Calculations on an unsupported 6-cation-layer ZrO2 (001) slab cleaved from the monoclinic P21/c phase (2×1 cell, bare, doped with 2 Nd for Zr and 1 O vacancy per 54 Å² cell, dopants in the second cation layer) with r²SCAN on r²SCAN+rVV10 geometries (remark: not checked against measurements; includes a lasting rearrangement of the host) yield a ΔE_sol for host + hexagonal Nd2O3 → Nd-doped host + monoclinic ZrO2 of -0.231 eV per Nd and a change in vacuum-level offset upon doping (face nearer the dopants minus far face) of -0.51 eV.